Calculated properties

NiAgCu2 (100) (I-4m2, #119) (film thickness 7.4 Å) was studied in DFT (r2SCAN), where its density of states within about 0.2 eV of the Fermi level equals 0.550 states/eV per atom.

Li4RhH4 (001) (I4/m, #87) (film thickness 8.1 Å) was studied in DFT (PBEsol), where its density of states within about 0.2 eV of the Fermi level equals 0.178 states/eV per atom.

The (010) surface of IrNiGaBi (Pmn21) (10.5 Å film) was studied in DFT (r2SCAN), where its density of states within about 0.2 eV of the Fermi level equals 0.600 states/eV per atom.

Within DFT (r2SCAN), the (010) surface of β-AuSe (C2/m) (3.8 Å film) is found to have a density of states within about 0.2 eV of the Fermi level of 0.201 states/eV per atom.

hcp Y (11-20) (P63/mmc, #194) (film thickness 3.6 Å) was studied in DFT (r2SCAN), where its density of states within about 0.2 eV of the Fermi level equals 2.742 states/eV per atom.

Within DFT (PBE), rocksalt TaC (001) (film thickness 8.9 Å) is found to have a density of states within about 0.2 eV of the Fermi level of 0.303 states/eV per atom.

Within DFT (PBEsol), AuCuSn2 (010) (Imm2, #44) (film thickness 15.7 Å) is found to have a density of states within about 0.2 eV of the Fermi level of 0.493 states/eV per atom.

Within revPBE, TaW2 (10-10) (P-3m1, #164) (film thickness 15.8 Å) is found to have a density of states within about 0.2 eV of the Fermi level of 0.693 states/eV per atom.

Within PBE+D3, InAlNSb (P3m1, #156) is found to have a density of states within about 0.2 eV of the Fermi level of 0.232 states/eV per atom.

ordered Ta0.5Nb0.5C (110) (P4/mmm, #123) (film thickness 8.9 Å) was studied in DFT (PBEsol), where its density of states within about 0.2 eV of the Fermi level equals 0.385 states/eV per atom.

The (110) surface of Ti2AgCu (P4mm) (6.7 Å film) was studied in DFT-LDA, where its density of states within about 0.2 eV of the Fermi level equals 1.132 states/eV per atom.

Within DFT (r2SCAN), Zr2Fe (I4/mcm) is found to have a density of states within about 0.2 eV of the Fermi level of 0.871 states/eV per atom.